Nb4Co8Al3Si (space group Pm-3m, #221)
functional: r²SCAN
atomic volume: 13 A^3/atom